NiCu<sub>3</sub>O<sub>4</sub> (space group No. 31) | PBE+U | net spin moment: 0.13 Bohr magnetons per atom
TiNbO4 (space group I-4m2) | PBE | net spin moment: 0.11 Bohr magnetons per atom
CuCoW<sub>6</sub> (space group No. 200) | LDA | net spin moment: 0.06 Bohr magnetons per atom
Ga<sub>2</sub>CrSc (space group No. 47), keeping the ScNbGa<sub>2</sub> lattice | SCAN | net spin moment: 0.82 Bohr magnetons per atom
GaV<sub>6</sub>Si (space group No. 200), under biaxial strain of -1.5% in the (001) plane | PBE | net spin moment: 0.00 Bohr magnetons per atom
CdMn3Te4 (space group R3m), +1.6% biaxial strain in the (0001) plane | PBE | net spin moment: 1.88 Bohr magnetons per atom
Ag<sub>3</sub>Ni<sub>2</sub>Co (space group No. 8) | vdW-DF-C09 | net spin moment: 0.43 Bohr magnetons per atom
TiCrCN (space group No. 160), under biaxial strain of +1% in the (0001) plane | PBEsol (remark: not the ground state) | net spin moment: 0.43 Bohr magnetons per atom
FeCu<sub>3</sub> (space group No. 225) | AM05 | net spin moment: 0.71 Bohr magnetons per atom
iron monosilicide (FeSi) (space group No. 216) | LDA | net spin moment: 0.00 Bohr magnetons per atom [expt.: FeSi (phase not stated): saturation moment per atom 0.1 μB (5 K, disordered alloy, per Fe atom, magnetisation measurements)]
CuGdScO<sub>4</sub> (space group No. 63) | PBEsol | net spin moment: 1.00 Bohr magnetons per atom
FeBi<sub>2</sub>ScO<sub>6</sub> (space group No. 146), under biaxial strain of +0.5% in the (0001) plane | PBEsol | net spin moment: 0.50 Bohr magnetons per atom
Mn<sub>2</sub>ZnSe<sub>4</sub> (space group No. 227), +1% uniaxial deformation along [001] | PBE | net spin moment: 1.09 Bohr magnetons per atom
SnVS<sub>2</sub>Se<sub>2</sub>, 2D sheet, keeping the TaSnS<sub>2</sub>Se<sub>2</sub> lattice | PBE | net spin moment: 0.13 Bohr magnetons per atom
MnSiSb<sub>2</sub> (space group No. 156), under biaxial strain of +1.5% in the (0001) plane | LDA | net spin moment: 0.82 Bohr magnetons per atom
MnTl<sub>2</sub>F<sub>6</sub> (space group No. 136) | r2SCAN | net spin moment: 0.43 Bohr magnetons per atom
CrAuO<sub>2</sub> (space group No. 12) | LDA (VWN)+U | net spin moment: 0.00 Bohr magnetons per atom
ordered Ba<sub>0.5</sub>Ca<sub>0.5</sub>RuO<sub>3</sub> (space group No. 123), keeping the BaSrRu<sub>2</sub>O<sub>6</sub> lattice | PBE (remark: doubtful) | net spin moment: 0.38 Bohr magnetons per atom
FeMoPBi (space group No. 6), keeping the FeMoPSb lattice | PBE | net spin moment: 0.09 Bohr magnetons per atom
kagome iron monostannide (space group No. 191) | PBEsol (remark: not the ground state) | net spin moment: 0.82 Bohr magnetons per atom
SrV4Au3O12 (space group P-1) | PBE+U | net spin moment: 0.05 Bohr magnetons per atom
Ni<sub>2</sub>Pt<sub>3</sub>Ti<sub>3</sub> (space group No. 72) | PBE | net spin moment: 0.00 Bohr magnetons per atom
Co<sub>2</sub>RhIr (space group No. 156) | vdW-DF-cx | net spin moment: 0.81 Bohr magnetons per atom
Zn<sub>2</sub>MnNaF<sub>7</sub> (space group No. 74) | PBE+U | net spin moment: 0.00 Bohr magnetons per atom
FeNi<sub>3</sub> (space group No. 12) | PBE | net spin moment: 1.16 Bohr magnetons per atom [expt.: FeNi3 (Cu3Au type, Pm-3m): saturation moment per atom 1.2 μB (0 K, ordered state)]
PdCoF<sub>4</sub> (space group No. 65), under biaxial strain of +1.5% in the (001) plane | PBE | net spin moment: 0.19 Bohr magnetons per atom
Ru<sub>3</sub>VZr<sub>2</sub>Si<sub>3</sub> (space group No. 38) | PBE | net spin moment: 0.15 Bohr magnetons per atom
VZrHfTe<sub>6</sub> (space group No. 156), +4.5% uniaxial deformation along [1-100] | PBE+D3(BJ) | net spin moment: 0.14 Bohr magnetons per atom
CsCrTe2O6 (space group P63mc) | PBE+U | net spin moment: 0.30 Bohr magnetons per atom
ReTi<sub>2</sub>WS<sub>8</sub> (space group No. 156) | rev-vdW-DF2 | net spin moment: 0.04 Bohr magnetons per atom
VZnNaF<sub>6</sub> (space group No. 102) | r2SCAN | net spin moment: 0.22 Bohr magnetons per atom
ZnFeO<sub>2</sub> (space group No. 12) | PBE (remark: not the ground state) | net spin moment: 0.00 Bohr magnetons per atom